Computed values

Formula, Symmetry, System, Functional, Remark, Result
(101)-oriented orthorhombic NdBO₃ surface, -, against: SiC, "band alignment (HSE06, as a correction to r2SCAN)", 4f levels left out, HSE06 conduction band offset relative to cubic SiC 4.00 eV; HSE06 valence band offset (hole barrier) from cubic SiC 0.17 eV; minimum band offset relative to cubic SiC at the most stable surface (HSE06) 0.17 eV
(010)-oriented wolframite-type TaScO₄ surface, P2/c, against: SiC, "band alignment (HSE06, as a correction to r2SCAN)", -, HSE06 conduction band offset relative to cubic SiC 2.06 eV; HSE06 valence band offset (hole barrier) from cubic SiC 1.55 eV; lowest charge-carrier barrier from cubic-phase SiC with the HSE06 hybrid functional 1.55 eV
(010)-oriented TaLaO₄ surface, C2/c, against: SiC, "band alignment (HSE06, as a correction to r2SCAN)", -, HSE06 conduction band offset relative to cubic SiC 2.13 eV; HSE06 valence band offset (hole barrier) from cubic SiC 1.33 eV; minimum band offset relative to cubic SiC at the most stable surface (HSE06) 1.33 eV
(112)-oriented perovskite ScYO₃ surface, -, against: SiC, "band alignment (HSE06, as a correction to r2SCAN)", -, HSE06 conduction band offset relative to cubic SiC 3.28 eV; HSE06 valence band offset (hole barrier) from cubic SiC 0.87 eV; minimum band offset relative to cubic SiC at the most stable surface (HSE06) 0.87 eV
AlTaO4, C2/m, (001) surface, "band alignment (HSE06, as a correction to r2SCAN)", about 0.4 eV less on a face of like energy, HSE06 conduction band offset relative to cubic SiC 1.81 eV
LaSc(BO3)2, P-1, "(112) surface, against: SiC", "band alignment (HSE06, as a correction to r2SCAN)", about 1.1 eV less on a face of like energy, HSE06 conduction band offset relative to cubic SiC 3.31 eV
(010)-oriented TaMg₂YO₆ surface, Pc, against: SiC, "band alignment (HSE06, as a correction to r2SCAN)", -, HSE06 conduction band offset relative to cubic SiC 2.13 eV; HSE06 valence band offset (hole barrier) from cubic SiC 1.60 eV; minimum band offset relative to cubic SiC at the most stable surface (HSE06) 1.60 eV
(101)-oriented Ta₂HfZnO₈ surface, P2, -, "band alignment (HSE06, as a correction to r2SCAN)", a learned potential puts a cut that couldn't be used 0.22 J/m² lower, HSE06 conduction band offset relative to cubic SiC 1.31 eV; HSE06 valence band offset (hole barrier) from cubic SiC 1.96 eV; minimum band offset relative to cubic SiC at the most stable surface (HSE06) 1.31 eV